| crystal | case | method | remark | energy change from the isolated neutral dangling bond and gaseous HF to the initial state [eV] |
|---|---|---|---|---|
| silicon dangling bond with three oxygen back bonds near the interface between SiO2 and Si(001) (model 2) | 2.6 Å into the amorphous SiO2 from interface 1, total charge 0, reaction: Si• + HF → Si-F + H | r2SCAN+rVV10 | one path at one site in one model; the released atom ends up bonded, not free; the reactants have a lower arrangement; not checked against measurements | 0.10 |